Computed values

r²SCAN+SOC run on TaNbC2 (R3m), (11-20) surface, 4.6 Å film finished: density of states within about 0.2 eV of the Fermi level = 0.478 states/eV per atom
r2SCAN run on monoclinic Ti3Nb2C4 (#12), (001) face, 13.1 Å thick film finished: density of states within about 0.2 eV of the Fermi level = 0.501 states/eV per atom
PBEsol run on tetragonal Ba2NbO4 (#139), (001) face, 19.8 Å thick film finished: density of states within about 0.2 eV of the Fermi level = 0.443 states/eV per atom
HSE06 run on hexagonal Y6RuGa2 (#189) finished: density of states within about 0.2 eV of the Fermi level = 0.809 states/eV per atom
HSE06 run on TiRh8 (I4/mmm), (110) surface, 11.4 Å film finished: density of states within about 0.2 eV of the Fermi level = 0.856 states/eV per atom
r²SCAN+SOC run on orthorhombic ScHfGe4 (#38), (010) face, 3.8 Å thick film finished: density of states within about 0.2 eV of the Fermi level = 0.347 states/eV per atom
PBEsol run on tetragonal ordered LaP0.2Sb0.8 (#139), (110) face, 12.7 Å thick film finished: density of states within about 0.2 eV of the Fermi level = 0.126 states/eV per atom
HSE06 run on orthorhombic La5CoAu2 (#55), (010) face, 12.4 Å thick film finished: density of states within about 0.2 eV of the Fermi level = 0.730 states/eV per atom
WC run on ReB2-type RuB2, (10-10) face, 10.0 Å thick film (remark: doubtful) finished: density of states within about 0.2 eV of the Fermi level = 0.375 states/eV per atom
HSE12 run on Ru2Si, thin film exposing the (010) face, ca. 8 Å thick finished: density of states within about 0.2 eV of the Fermi level = 0.272 states/eV per atom
LDA run on monoclinic V2CuGa (#11), (010) face, 9.4 Å thick film finished: density of states within about 0.2 eV of the Fermi level = 0.784 states/eV per atom
r2SCAN run on HfTa2MoC4 (C2/m), (010) surface, 7.9 Å film finished: density of states within about 0.2 eV of the Fermi level = 0.456 states/eV per atom
LDA run on monoclinic CaLa2Ni4Ga2 (#12) finished: density of states within about 0.2 eV of the Fermi level = 0.649 states/eV per atom
PBEsol run on Ru3Rh3Co (R3m), (11-20) surface, 5.3 Å film finished: density of states within about 0.2 eV of the Fermi level = 1.461 states/eV per atom, spin polarisation near the Fermi level = -7.59 %, largest spin moment on one atom = 1.945 μB
optB86b-vdW run on AuSn4, (001) film, about 10 Å thick, with Sb for the outermost Sn finished: density of states within about 0.2 eV of the Fermi level = 0.347 states/eV per atom
MS1 run on monoclinic CrP2 (#12), (100) face, 17.6 Å thick film finished: density of states within about 0.2 eV of the Fermi level = 0.281 states/eV per atom